Free holes in monoclinic Sc<sub>2</sub>C<sub>3</sub>N<sub>6</sub> (C2/m, monoclinic) was studied in HSE06 with spin–orbit coupling, where its thermoelectric power at 900 K and a carrier density of 1e+18 cm⁻³ equals 717 μV/K, its thermoelectric power at 900 K and a carrier density of 1e+19 cm⁻³ equals 519 μV/K, its thermoelectric power at 900 K and a carrier density of 1e+20 cm⁻³ equals 322 μV/K and its thermoelectric power at 900 K and a carrier density of 1e+21 cm⁻³ equals 141 μV/K.

Within HSE06 with spin–orbit coupling, electron carriers in tetragonal MgBi<sub>2</sub>O<sub>6</sub> (P4<sub>2</sub>/mnm, tetragonal) is found to have a thermoelectric power at 900 K and a carrier density of 1e+18 cm⁻³ of -442 μV/K, a thermoelectric power at 900 K and a carrier density of 1e+19 cm⁻³ of -251 μV/K and a thermoelectric power at 900 K and a carrier density of 1e+20 cm⁻³ of -95 μV/K.

Within HSE06 with spin–orbit coupling, electrons in CuH10C10P2O2I (C2) is found to have a thermoelectric power at 900 K and a carrier density of 1e+18 cm⁻³ of -740 μV/K, a thermoelectric power at 900 K and a carrier density of 1e+19 cm⁻³ of -542 μV/K, a thermoelectric power at 900 K and a carrier density of 1e+20 cm⁻³ of -343 μV/K and a thermoelectric power at 900 K and a carrier density of 1e+21 cm⁻³ of -143 μV/K.

Electron carriers in trigonal AlCaSiH (P3m1, trigonal) was studied in r2SCAN with spin–orbit coupling (remark: The undoped crystal's own electrons and holes change the coefficient by 10 μV/K or more up to 10¹⁸ per cm³ at 600 K and up to 10¹⁹ at 900 K, and the second set's often at heavier doping and lower temperature too. Those values hang on the gap, and on giving electrons and holes the same relaxation time. r2SCAN usually makes a gap too narrow. HSE06 gives these bands a gap of 0.89 eV), where its thermoelectric power at 900 K and a carrier density of 1e+18 cm⁻³ equals -286 μV/K, its thermoelectric power at 900 K and a carrier density of 1e+19 cm⁻³ equals -445 μV/K, its thermoelectric power at 900 K and a carrier density of 1e+20 cm⁻³ equals -270 μV/K and its thermoelectric power at 900 K and a carrier density of 1e+21 cm⁻³ equals -99 μV/K.

Within r2SCAN with spin–orbit coupling, electrons as charge carriers in double perovskite Ca2ScTaO6 is found to have a thermoelectric power at 900 K and a carrier density of 1e+18 cm⁻³ of -745 μV/K, a thermoelectric power at 900 K and a carrier density of 1e+19 cm⁻³ of -547 μV/K, a thermoelectric power at 900 K and a carrier density of 1e+20 cm⁻³ of -354 μV/K and a thermoelectric power at 900 K and a carrier density of 1e+21 cm⁻³ of -181 μV/K.

Within r2SCAN with spin–orbit coupling, electrons in Cu2HgSnSe2S2 (Fmm2) (remark: The undoped crystal's own electrons and holes change the coefficient by 10 μV/K or more up to 10¹⁸ per cm³ at 300 K, up to 10¹⁹ at 600 K and up to 10¹⁹ at 900 K, and the second set's often at heavier doping and lower temperature too. Those values hang on the gap, and on giving electrons and holes the same relaxation time. r2SCAN usually makes a gap too narrow. HSE06 gives these bands a gap of 0.54 eV) is found to have a thermoelectric power at 900 K and a carrier density of 1e+18 cm⁻³ of -66 μV/K, a thermoelectric power at 900 K and a carrier density of 1e+19 cm⁻³ of -86 μV/K and a thermoelectric power at 900 K and a carrier density of 1e+20 cm⁻³ of -124 μV/K.

Within r2SCAN with spin–orbit coupling, free holes in antifluorite Na<sub>2</sub>O (remark: The holes are so heavy that they may hop rather than move in bands, which the calculation assumes) is found to have a thermoelectric power at 900 K and a carrier density of 1e+18 cm⁻³ of 1001 μV/K, a thermoelectric power at 900 K and a carrier density of 1e+19 cm⁻³ of 803 μV/K, a thermoelectric power at 900 K and a carrier density of 1e+20 cm⁻³ of 605 μV/K and a thermoelectric power at 900 K and a carrier density of 1e+21 cm⁻³ of 406 μV/K.

Within HSE06 with spin–orbit coupling, holes in Rb2SnCl6 (Fm-3m) is found to have a thermoelectric power at 900 K and a carrier density of 1e+18 cm⁻³ of 824 μV/K, a thermoelectric power at 900 K and a carrier density of 1e+19 cm⁻³ of 625 μV/K, a thermoelectric power at 900 K and a carrier density of 1e+20 cm⁻³ of 427 μV/K and a thermoelectric power at 900 K and a carrier density of 1e+21 cm⁻³ of 230 μV/K.

Within HSE06 with spin–orbit coupling, holes in Sr5OS4 (I4) is found to have a thermoelectric power at 900 K and a carrier density of 1e+18 cm⁻³ of 745 μV/K, a thermoelectric power at 900 K and a carrier density of 1e+19 cm⁻³ of 547 μV/K, a thermoelectric power at 900 K and a carrier density of 1e+20 cm⁻³ of 352 μV/K and a thermoelectric power at 900 K and a carrier density of 1e+21 cm⁻³ of 175 μV/K.

Electron carriers in monoclinic C<sub>6</sub>H<sub>3</sub>KN<sub>2</sub>O<sub>4</sub> (Cc, monoclinic) was studied in HSE06 with spin–orbit coupling, where its thermoelectric power at 900 K and a carrier density of 1e+18 cm⁻³ equals -741 μV/K, its thermoelectric power at 900 K and a carrier density of 1e+19 cm⁻³ equals -542 μV/K, its thermoelectric power at 900 K and a carrier density of 1e+20 cm⁻³ equals -344 μV/K and its thermoelectric power at 900 K and a carrier density of 1e+21 cm⁻³ equals -149 μV/K.

Holes in BaCa(CO3)2 (P21/m) was studied in HSE06 with spin–orbit coupling, where its thermoelectric power at 900 K and a carrier density of 1e+18 cm⁻³ equals 770 μV/K, its thermoelectric power at 900 K and a carrier density of 1e+19 cm⁻³ equals 571 μV/K, its thermoelectric power at 900 K and a carrier density of 1e+20 cm⁻³ equals 374 μV/K and its thermoelectric power at 900 K and a carrier density of 1e+21 cm⁻³ equals 183 μV/K.

Within r2SCAN with spin–orbit coupling, free holes in rhombohedral ScYBa<sub>3</sub>S<sub>6</sub> (R-3c, rhombohedral) is found to have a thermoelectric power at 900 K and a carrier density of 1e+18 cm⁻³ of 821 μV/K, a thermoelectric power at 900 K and a carrier density of 1e+19 cm⁻³ of 622 μV/K, a thermoelectric power at 900 K and a carrier density of 1e+20 cm⁻³ of 424 μV/K and a thermoelectric power at 900 K and a carrier density of 1e+21 cm⁻³ of 230 μV/K.

Holes in La2SnS5 (Pbam) was studied in r2SCAN with spin–orbit coupling (remark: The undoped crystal's own electrons and holes change the coefficient by 10 μV/K or more up to 10¹⁸ per cm³ at 300 K, up to 10¹⁹ at 600 K and up to 10²⁰ at 900 K, and the second set's often at heavier doping and lower temperature too. Those values, of which some even have their sign reversed, hang on the gap, and on giving electrons and holes the same relaxation time. r2SCAN usually makes a gap too narrow. HSE06 gives these bands a gap of 0.60 eV), where its thermoelectric power at 900 K and a carrier density of 1e+18 cm⁻³ equals -69 μV/K, its thermoelectric power at 900 K and a carrier density of 1e+19 cm⁻³ equals -12 μV/K, its thermoelectric power at 900 K and a carrier density of 1e+20 cm⁻³ equals 233 μV/K and its thermoelectric power at 900 K and a carrier density of 1e+21 cm⁻³ equals 118 μV/K.

Within r2SCAN with spin–orbit coupling, electron carriers in monoclinic Tl<sub>2</sub>Te<sub>3</sub> (C2/c, monoclinic) (remark: The undoped crystal's own electrons and holes change the coefficient by 10 μV/K or more up to 10¹⁸ per cm³ at 600 K and up to 10¹⁹ at 900 K, and the second set's often at heavier doping and lower temperature too. Those values hang on the gap, and on giving electrons and holes the same relaxation time. r2SCAN usually makes a gap too narrow. HSE06 gives these bands a gap of 0.68 eV) is found to have a thermoelectric power at 900 K and a carrier density of 1e+18 cm⁻³ of -239 μV/K, a thermoelectric power at 900 K and a carrier density of 1e+19 cm⁻³ of -340 μV/K, a thermoelectric power at 900 K and a carrier density of 1e+20 cm⁻³ of -227 μV/K and a thermoelectric power at 900 K and a carrier density of 1e+21 cm⁻³ of -80 μV/K.

Within r2SCAN with spin–orbit coupling, electrons in Fe2TiSi (Fm-3m) (remark: The undoped crystal's own electrons and holes change the coefficient by 10 μV/K or more up to 10¹⁸ per cm³ at 600 K and up to 10²⁰ at 900 K, and the second set's often at heavier doping and lower temperature too. Those values, of which some even have their sign reversed, hang on the gap, and on giving electrons and holes the same relaxation time) is found to have a thermoelectric power at 900 K and a carrier density of 1e+18 cm⁻³ of 185 μV/K, a thermoelectric power at 900 K and a carrier density of 1e+19 cm⁻³ of -159 μV/K, a thermoelectric power at 900 K and a carrier density of 1e+20 cm⁻³ of -468 μV/K and a thermoelectric power at 900 K and a carrier density of 1e+21 cm⁻³ of -284 μV/K.

Within HSE06 with spin–orbit coupling, electron carriers in tetragonal CuAg<sub>2</sub>PSe<sub>4</sub> (I-4, tetragonal) is found to have a thermoelectric power at 900 K and a carrier density of 1e+18 cm⁻³ of -411 μV/K, a thermoelectric power at 900 K and a carrier density of 1e+19 cm⁻³ of -228 μV/K and a thermoelectric power at 900 K and a carrier density of 1e+20 cm⁻³ of -123 μV/K.